First-principles data

AgCuSiTe4Zn (I-4, #82) was studied in HSE06, where its calculated smallest direct gap equals 0.99 eV and its calculated band gap in the presence of spin-orbit coupling equals 0.75 eV.

NiO4V (C2/c, #15) was studied in r2SCAN+U, where its elastic shear modulus equals 54 GPa and its elastic modulus equals 136 GPa.

Within r2SCAN, N4Sc3Ti (Cmmm, #65) is found to have a ρph(300 K) along the best-conducting direction (r2SCAN, SOC-corrected where applicable) of 13.40 micro-ohm cm.

Ni2O9V4 (Cc, #9) was studied in harmonic phonons in HSE06 (with PBEsol+U's Born charges), where its average phonon frequency (HSE06) equals 384 1/cm, its zero-point vibrational energy calculated with HSE06 equals 71.4 meV/atom, its lowest phonon frequency at cell-doubling wavevectors (HSE06, negative if imaginary) equals 53 1/cm, its upper limit of the phonon spectrum calculated with HSE06 equals 837 1/cm, its HSE06 mean force constant of O equals 218 N/m and its O-projected mean phonon frequency ⟨ω⟩ from HSE06 equals 455 1/cm.

ordered ZnGeSb0.5As1.5 (C2, #5) was studied in HSE06, where its calculated smallest direct gap equals 0.72 eV, its ρ equals 5.35 g/cc and its decomposition energy ΔEd (compound minus competing phases) equals 22 meV/atom.

Ba3ZnO4 (R-3c) was studied in Meep, on r2SCAN with the gap of HSE06, where its extinction ratio of the wire-grid polariser at a wavelength of 248 nm equals 4.6 dB and its transmission of the wire grid at 248 nm equals 84 %.

Ga3GeSr (I4mm, #107) was studied in r2SCAN+rVV10, where its a-axis plasma energy ħω_p equals 6.30 eV, its plasma frequency along the b axis equals 6.30 eV, its ħω_p,c equals 2.30 eV and its ωp (maximum over directions) equals 6.30 eV.

Within r2SCAN, AlAsO3 (Pnma, #62) (temperature: 300) is found to have a lattice thermal conductivity along the most conductive direction at 300 K (BTE, r2SCAN) of 5.82 W/(m·K), an isotopically pure average lattice thermal conductivity at 300 K (r2SCAN, BTE) of 5.45 W/(m·K), a 4-phonon to total scattering rate ratio for heat-carrying modes (phonon BTE, r2SCAN, 300 K) of 6.7 %, a mean free path above which phonons carry half of the heat at 300 K (Boltzmann transport, r²SCAN) of 28.1 nm, a r2SCAN phonon thermal conductivity in the a direction at 300 K from Boltzmann transport theory of 5.54 W/(m·K) and a κL along b at 300 K (r2SCAN, phonon BTE) of 5.82 W/(m·K).

H4TaV4 (I4/m, #87) was studied in r2SCAN+rVV10, for the best-conducting or the mean polarisation (remark: above a zero of ε1 at 0.82 eV that is too damped to count), where its energy of the lowest-lying plasmon mode for the most conducting or the mean polarization equals 22.66 eV.

Within r2SCAN, C2TiV (R-3m, #166) is found to have a ρph(300 K) along the best-conducting direction (r2SCAN, SOC-corrected where applicable) of 24.69 micro-ohm cm.

Within r2SCAN, with independent particles, GeNdPt (I4_1md, #109) is found to have a 365 nm k value of the film of 1.67 and a refractive index n of the film at 365 nm of 2.74.

Within r2SCAN, Zr2Ir3Si5 (Ibam) is found to have a net magnetic moment μ of 0.00 μB/atom.